DFT results

Q: What does HISS give for Zr3Pt4As4 (I-42m, #121) (in the unit cell of Zr3Pt4Sb4)?
A: The computed smallest direct gap is 0.931 eV.